First-principles data

slab model of the orthorhombic Pca21 HfO2 (101) surface (free-standing, 8 cation layers), polar axis c, with 5 H2O taken up on each face per 36 Å² cell by r2SCAN+rVV10 (remark: not checked against measurements; some molecules are loosely bound and turn easily; sensitive to the arrangement of H) → electron potential energy in vacuum outside the positive polar surface minus that outside the negative one -4.06 eV
slab model of the orthorhombic Pca21 Hf0.5Zr0.5O2 (101) surface (free-standing, 8 cation layers), polar axis c, Hf and Zr in alternate planes, at +1.5% biaxial strain, with 1 × (OH⁻ added on the positive face and H⁺ added on the negative face) per 38 Å² cell by r2SCAN+rVV10 (remark: not checked against measurements; sensitive to the arrangement of H) → electron potential energy in vacuum outside the positive polar surface minus that outside the negative one 1.52 eV